PBEsol (partly with r²SCAN force constants) + T-matrix and Boltzmann transport gives an iron interstitial defect (Fe$_{i}$) in beta-silicon nitride in P6$_{3}$/m, no. 176 (defect conc. 1E20/cm³, zero charge, 2 unpaired e⁻) (remark: the same calculation in r2SCAN missed its lab check; leaves out scattering by the defect's spin or reorientation; this method makes the pure crystal's conductivity far too high; rough, as an atom is too loosely held to be harmonic) an average inverse relaxation time for phonon-defect scattering at 2 THz of 120 ns⁻¹, an average inverse relaxation time for phonon-defect scattering at 3 THz of 4.5 ns⁻¹, an average inverse relaxation time for phonon-defect scattering at 4 THz of 6.8 ns⁻¹, an average inverse relaxation time for phonon-defect scattering at 6 THz of 40 ns⁻¹, an average inverse relaxation time for phonon-defect scattering at 8 THz of 120 ns⁻¹ and an average inverse relaxation time for phonon-defect scattering at 12 THz of 120 ns⁻¹.

rev-vdW-DF2 gives an ordered monolayer of the carboxylic acid C19H38O2 (R-COOH → RCOO* + H*, R = octadecyl, H* on a surface anion) on uncovered (10$\bar{1}$0) surface of hexagonal wurtzite-type ZnO (remark: this kind of calculation missed its lab check) a SAM packing density with the lowest energy per adsorbate (2.98 vs 3.98 vs 4.47) of 2.98 molecules/nm².

DFT (PBEsol) predicts that O_i at the (011) twin boundary in MnP-type NiSi (Γ = 1/0.66 atoms/nm²) (remark: not checked against measurements) has a Rice-Wang change in work of separation per solute atom, solute at its most stable site on either fracture surface (negative if embrittling) of -2.34 eV.

r²SCAN with half a core hole gives an O atom (neighbours Ga at 1.92 Å (which has 5 O), In at 2.09 Å (5 O), In at 2.16 Å (6 O), In at 2.47 Å (5 O); 3.69 Å from the defect) at an O vacancy (charge +2; the missing O was bonded to 2 In and 2 Ga; nearest metals In at 2.2 Å, Ga at 2.2 Å, Ga at 2.3 Å, In at 2.4 Å and In at 3.0 Å) in amorphous In-Ga-Zn oxide (In:Ga:Zn = 3:2:1) (remark: such values missed their lab check; a learned potential made the glass; includes a lasting rearrangement of the glass) a defect-induced shift of the same atom's O K-edge onset of -0.53 eV and an O K-edge NEXAFS centroid shift referenced to the same atom without the defect of 0.43 eV.

ωB97M-V/C-PCM//B3LYP-D4 predicts that the aqueous cleavage of the Sc-N bond of ScCl2(H2O)-NHSc(OH)2(H2O) (a cluster model of ScN) by H3PO4 (3 further explicit waters, etchant at 1 mol/L, a path on which the metal first binds the new group) (remark: this method missed its lab check; includes the metal's uptake of water; the metal may hold too few waters; forms with a further bridge, which can be much lower, were left out) has a Gibbs free energy of association of the separated reactants into the reactant complex at 25 °C of -139.0 kJ/mol, a ΔG$_{TS1}$ relative to the sum of the isolated reactants (Sc–O bond making, T = 25 °C) of -118.0 kJ/mol, a ΔG(INT) relative to isolated reactants (bond unbroken, new metal-bound group other than H₂O, T = 25 °C) of -184.5 kJ/mol and a ΔG of the product complex vs. separated reactants (25 °C) of -226.6 kJ/mol.

r²SCAN+rVV10 predicts that the band of the bend of OH bonded to two Hf (the highest in wavenumber of 3 such; one mode per cell) at the reacting site after the step O-H* + Si2Cl6 → O-Si(SiCl3)Cl2* + HCl (SiCl3 = trichlorosilyl) on hydroxylated ($\bar{1}$11)-oriented monoclinic HfO$_{2}$ surface with 2.3 × 10¹⁴ terminal and 2.3 × 10¹⁴ bridging OH per cm² (A$_{cell}$ = 1.3 nm²) (remark: such values missed their lab check in r2SCAN+rVV10; the product may have lower forms) has an ω$_{harm}$ of 1039 1/cm and a harmonic vibrational frequency upon H-to-D isotopic substitution of 758 1/cm.

hybrid DFT (HSE06) gives interstitial H near the interface of amorphous Al2O3 on β-Ga2O3(-201) (5.0 Å into the β-Ga2O3 from interface 2, bonded to 1 O at charge +1, bonded to 2 Ga at charge -1) (remark: one site in one model) a spin-only total magnetic moment of the supercell, charge state +1 of 0.00 Bohr magnetons, a minimum bond length at the H atom (H–O bond), charge state +1 of 0.984 Å and an IAO charge of the H atom, charge state +1 of 0.38 e.

a mean-field microkinetic model on RPBE//rev-vdW-DF2 (worse than guessing on published processes) gives thermal Mo ALD on Mo(111) with [MoO$_{2}$(acac)2] as precursor and H$_{2}$ as co-reactant (doses: 10 Pa for 2 s then 100 Pa for 10 s, with 5 s purges, acac: acetylacetonate) (remark: this model missed its lab check; the precursor already loosens a ligand as it lands; the model has no sink for the precursor's carbon, so any that stays limits growth; no growth of Mo, with solid Mo2C favoured; that may be false, as this functional puts deposition too far uphill; not yet steady) a net Mo atom uptake per ALD cycle at 300 °C of 0.0093 atoms/nm².

PBEsol on HSE06 geometries predicts that Mn on B's site in BN in F-43m (charge -1, spin 5/2, about Td symmetry, nucleus: B with 4 N at 1.56 to 1.57 Å, 4.42 Å from the atom with the most spin, mean of 12 alike) has a ¹¹B Fermi contact term A$_{iso}$ of 0.05 MHz, a b(¹¹B) (A∥ = a + 2b) of 0.26 MHz, a boron-11 quadrupole coupling constant (QCC) of -0.13 MHz and a net spin within the atom's Voronoi cell of 0.002 electrons.

r²SCAN+rVV10 on rev-vdW-DF2 geometries predicts that an ordered monolayer of the carboxylic acid C19H38O2 (R-COOH → RCOO* + H*, R = octadecyl, H* on a surface anion) on unfunctionalized AlN(10$\bar{1}$0) (molecular coverage 3.24 nm⁻², 1 per periodic cell) (remark: not checked against measurements) has a ΔE$_{rxn}$ per molecule (vs uncoated surface + gas, negative if favourable) of -6.17 eV.

DFT (r2SCAN) predicts that an In atom (bonded to 5 O; 3.45 Å from the defect) at interstitial H (charge -1; as H on metal; nearest metals In at 1.8 Å, Ga at 2.3 Å, Ga at 2.5 Å, In at 3.0 Å and In at 3.1 Å) in amorphous indium gallium oxide with an atomic In:Ga ratio of 1:2 (remark: not checked against measurements; a learned potential made the glass; usually not the lowest form at this charge; without the cell's charged background, about 0.2 eV higher per unit of positive charge; with the core hole its sign may differ) has an initial-state ΔBE(In 1s) vs. the In mean in the defect-free film of 0.26 eV and an In 1s binding energy shift in the initial-state approximation, relative to the same atom without the defect of -0.15 eV.

RPBE//rev-vdW-DF2 predicts that the reaction Ru(dmbd)(CO)3* → Ru(CO)3* + dmbd* on Ru(10-15) precovered with 5.9 CO per nm² (1.69 nm² cell, dmbd: 2,3-dimethylbutadiene) (remark: any barrier to entering the layer is left out; no saddle was found on the path) has an apparent activation energy along the proposed path, relative to the reactant in the gas phase of 0.49 eV.

r²SCAN molecular dynamics gives the recoil ejection of WF from the surface of initially clean W(110) with 4.7 F atoms added per nm² (outward-normal kick to the whole WF group incl. shared ligands, 10 W-W, 1 W-F and 1 F-W bonds to the surface, W 1.52 Å below the highest atom, 0.85 nm² cell, 0 K, single trajectory at 11.75 eV recoil) a normal kinetic energy of WF at 16.11 fs of 10.47 eV, a normal kinetic energy of WF at 33.52 fs of 8.29 eV, a normal kinetic energy of WF at 51.32 fs of 6.57 eV, a normal kinetic energy of WF at 74.58 fs of 4.64 eV, a normal kinetic energy of WF at 98.11 fs of 3.21 eV and a normal kinetic energy of WF at 132.54 fs of 1.89 eV.

DFT (r2SCAN) predicts that a Si dangling bond back-bonded to three O atoms near the interface of SiO$_{2}$ on Si$_{0.75}$Ge$_{0.25}$(001) strained to Si (3.6 Å into the amorphous SiO2 from interface 2, total charge 0, reaction: Si-H + NH3 → Si-NH2 + H2) (remark: one path at one site in one model; the products have a lower arrangement; not checked against measurements) has a final-state energy relative to the isolated neutral passivated site and gas-phase NH$_{3}$ of -0.30 eV.

HSE06 on r²SCAN geometries gives an O atom (bonded to 4 Zn; 1.99 Å from the defect) at interstitial H (charge -1; as a hydroxyl; nearest metals Zn at 2.6 Å, Zn at 2.6 Å, In at 2.7 Å, In at 2.7 Å and Zn at 3.0 Å) in amorphous indium zinc oxide with an atomic In:Zn ratio of 1:1 (remark: such values missed their lab check; a learned potential made the glass; it may ionize in a larger cell; metals trap two of the electrons, and in HSE06 such forms are almost never as stable as charge +1; includes a lasting rearrangement of the glass) a ¹⁷O C_Q of -2.07 MHz.

r²SCAN+rVV10 predicts that the band of the rock of CH3 bonded to Si (mixed with the antisymmetric Si-C stretch of CH3 bonded to Si; the 3rd highest in wavenumber of 3 such; one mode per cell) at the reacting site before the step O-H* + O-SiMe2(NMe2)* → (O)2SiMe2* + HNMe2 (earlier: SiMe2(NMe2)2 binds at O-H and loses NMe2 as HNMe2) on amorphous InGaZnO$_{4}$ surface carrying 6.9 × 10¹⁴ OH/cm² (A$_{cell}$ = 1.2 nm²) (remark: one small patch, and a learned potential made the glass) has a contribution of the assigned motion to the band of 54 %.

PW6B95-D3(BJ)//ωB97X-D3(BJ) predicts that the protonolysis reaction TaI$_{5}$(g) + HBr(g) → TaBrI$_{4}$(g) + HI(g) (remark: the same calculation in ωB97M-V missed its lab check on activation energies) has an activation enthalpy at 298 K relative to the separated reactants on the singlet surface of 2.1 kJ/mol.

hybrid DFT (HSE06) predicts that Al on Si's site next to O on N's site in Si2N2O in Cmc21 (charge +1, spin 1/2, about C1 symmetry, nucleus: N with 2 Si at 1.70 to 1.71 Å and 1 Al at 1.78 Å, 2.87 Å from the atom with the most spin) has a p-orbital spin population in the atom's PAW sphere of 0.041 electrons.

optB88-vdW//rev-vdW-DF2 predicts that Al(N(CH3)2)2(MeCp) adsorbed on Al-terminated D023-ZrAl3(110) (remark: the same calculation in rev-vdW-DF2 missed its lab check on binding energies) has a harmonic-oscillator adsorption free energy at 10 Pa, 200 °C of -1.38 eV, a harmonic-oscillator adsorption free energy at 10 Pa, 300 °C of -1.03 eV and a harmonic-oscillator adsorption free energy at 10 Pa, 400 °C of -0.68 eV.

DFT (r2SCAN) gives a substitutional rhodium impurity at the tungsten site (Rh$_{W}$) in hexagonal tungsten carbide in P$\bar{6}$m2, no. 187 (remark: not checked against measurements) a defect formation energy of dissolved Rh, chemical potentials fixed by bulk Rh and bulk W of 2.18 eV.

harmonic transition-state theory on rev-vdW-DF2 gives surface decomposition of C$_{2}$H$_{5}$* to C$_{2}$H$_{4}$* + H* on the Al termination of NiAl(100) (remark: this method missed its lab check on barriers) a log10 of the forward rate constant in s⁻¹ at 200 °C of 2.9, a log10 of the forward rate constant in s⁻¹ at 300 °C of 4.5, a log10 of the forward rate constant in s⁻¹ at 400 °C of 5.6 and a 300 °C reverse rate constant per site at unit coverages, log10(k/s⁻¹) of 0.6.

r²SCAN on HSE06 geometries gives the iron-carbon pair (Fe$_{Ga}$–C$_{O}$) in β-gallium oxide in C2/m, no. 12 (charge +3, spin 2, on the Ga site with 6 O at a mean 2.00 Å and the O site with 3 Ga at a mean 1.87 Å, about Cs symmetry, nucleus: Ga with 5 O at 1.88 to 2.03 Å, 3.52 Å from the atom with the most spin, mean of 2 alike) an e²qQ/h for ⁶⁹Ga of 21.0 MHz and a net spin within the atom's Voronoi cell of 0.004 electrons.

r²SCAN ΔSCF on HSE06 geometries gives a Si atom (bonded to 1 H at 1.46 Å and 3 O at 1.59 to 1.69 Å; bonded to the added H; 0.1 Å into the amorphous Al2O3 from the interface) at an O vacancy with added 2 H (charge +2; 0.4 Å into the amorphous Al2O3 from the interface) in a stack of amorphous SiO$_{2}$ capped with amorphous Al$_{2}$O$_{3}$ (remark: atoms' shifts narrowly missed their lab check; one small model of the interface; includes a wider rearrangement of the stack; the frozen core made Si's shifts 12% too large in test molecules; includes this model's interface dipole) a Si 2p binding energy shift relative to the average inside the defect-free amorphous SiO$_{2}$ of 0.35 eV.

r²SCAN+rVV10 gives the band of the Si-O stretch of O bonded to Hf and Si (mixed with the Hf-O stretch of O bonded to Hf and Si; one mode per cell) at the reacting site before the step O-HfCl3* + O → O-HfOCl2* + Cl (earlier: HfCl4 binds at O-H and loses Cl as HCl) on SiO$_{2}$(101) (α-cristobalite, 4.9 single silanols/nm²) (A$_{cell}$ = 1.6 nm²) (remark: not checked against measurements) an I$_{IR}$ per cell (E ⊥ surface) of 360 km/mol.

DFT (r2SCAN) gives substitutional zinc on an zirconium site in a-ZrB$_{2}$ (averaged over sites) (remark: not checked against measurements; a learned potential made the glass; some hops differ from the host atom's; only 1 site gave a value; sites were chosen for an easy hop of the host's atom) a Q − Q$_{self}$ for the vacancy hop, with Zr as the self-diffusing atom (barrier difference less binding) of -0.30 eV.

PBE0-D3(BJ)//ωB97X-D3(BJ) predicts that the gas-phase dissociative ionization e⁻ + W(C2Me2)(CO)5 → W(C2Me2)(CO)4⁺ + CO + 2 e⁻ (C2Me2: 2-butyne) (remark: not checked against measurements) has a thermodynamic threshold energy at 0 K of 8.28 eV.

r²SCAN ΔSCF predicts that a Zn atom (neighbours O at 1.84, 1.86 and 2.05 Å; nearest metal Zn at 2.67 Å; 2.53 Å from the defect) at an O vacancy (charge +2; the missing O was bonded to 2 Ga and 1 Zn; nearest metals Ga at 2.0 Å, Ga at 2.1 Å, Zn at 2.5 Å, Ga at 3.3 Å and Ga at 3.4 Å) in amorphous gallium zinc oxide with an atomic Ga:Zn ratio of 1:1 (remark: not checked against measurements; a learned potential made the glass; without the cell's charged background, about 0.2 eV higher per unit of positive charge) has a Zn 2p BE shift vs. mean Zn BE of the defect-free film of 0.99 eV.

harmonic transition-state theory on rev-vdW-DF2 gives the reaction of adsorbed N$_{2}$H$_{4}$ with adsorbed Br to produce adsorbed NH$_{2}$NH and HBr on the Mo/N-terminated (001) surface of β-Mo$_{2}$N (remark: this method missed its lab check on barriers; a lower minimum lies just before the saddle; no saddle, and the path may rise further) a log10 of the site-normalized forward rate constant in s⁻¹ at unit coverages, 200 °C of -4.0, a log10 of the site-normalized forward rate constant in s⁻¹ at unit coverages, 300 °C of -0.9 and a log10 of the site-normalized forward rate constant in s⁻¹ at unit coverages, 400 °C of 1.4.

r²SCAN on HSE06 geometries gives a titanium interstitial defect (Ti$_{i}$) in zinc-blende gallium arsenide (charge +1, spin 3/2, about Td symmetry, nucleus: As with 4 Ga at 2.45 to 2.46 Å, 6.34 Å from the atom with the most spin, mean of 24 alike) a C$_{Q}$(⁷⁵As) of -3.25 MHz and a net spin within the atom's Voronoi cell of 0.003 electrons.

ωB97M-V//ωB97X-D3(BJ) predicts that gaseous Co(CO)2(NO)(thf) (name: dicarbonyl(nitrosyl)(tetrahydrofuran)cobalt) (remark: spin-contaminated) has a Co 3d character of the excess-electron orbital in the fragmented anion of 87 %, a Co 4s character of the excess-electron orbital in the fragmented anion of 11 % and a √⟨r²⟩ for the orbital holding the added electron in the fragmented anion of 1.0 Å.

PBEsol on HSE06 geometries gives the fluorine-manganese pair (F$_{i}$–Mn$_{Ga}$) in wurtzite gallium nitride (charge state -1, S = 2, approximately Cs symmetry) a total spin population on the F atoms of 0.02 electrons, a total spin population on the Ga atoms of 0.12 electrons, a total spin population on the Mn atoms of 3.54 electrons and a total spin population on the N atoms of 0.31 electrons.

r²SCAN with HSE06 band edges predicts that Br at the As position in cubic ordered AlSb0.125As0.875 in F-43m (an ordered alloy, on the 24g site with 4 Al neighbours at a mean 2.47 Å) has a zero-phonon line energy E$_{ZPL}$ for capture of a hole by the defect with charge 0 of 0.89 eV.